Simulation summary

compound	space group	system	theory	remark	result
KSr2RuO5	Immm	(010) surface, 9.1 Å film	HSE	not the ground state	maximum spin magnetic moment on a single atom 1.754 μ_B
Ba3LaTi4O12	P4/mmm	Cs substituting for Ba (site 2 of 3), 1 in 6	r²SCAN	doubtful: the cells may differ in a second way, such as a distortion that only some of them made, so their differences needn't come from the stated change	density of states N(E) averaged over approximately E_F ± 0.4 eV 0.202 states/eV per atom
cubic CoRuTaZn	F-43m, cubic	-	SevenNet-0 (machine-learned potential)	-	polycrystalline longitudinal elastic wave velocity v_l 4.606 km/s; polycrystalline transverse sound velocity 1.780 km/s; θ_D from the mean sound velocity 249.1 K
rhombohedral AlO3Sb	R3m, rhombohedral	-	HSE	-	Voigt–Reuss–Hill shear modulus 50.90 GPa; Hill Young's modulus E_H 132.7 GPa; elastic stiffness constant C11 276.9 GPa; elastic stiffness constant C12 97.39 GPa; elastic stiffness constant C13 15.73 GPa; elastic stiffness constant C33 223.6 GPa